We ran hybrid DFT (HSE06) on a tetragonal CaLa₂O₂(100) slab [I4/mmm, tetragonal] (8.2 Å film) and found that its workfunction is 2.47 eV.
When a (001) surface slab of BaSnBi₂ (about 9 Å thick (on the ordered crystal's own axes), with P for the outermost Bi) is calculated with DFT-PBEsol (remark: doubtful: the cells may differ in a second way, such as a distortion that only some of them made, so their differences needn't come from the stated change), the workfunction is 3.70 eV.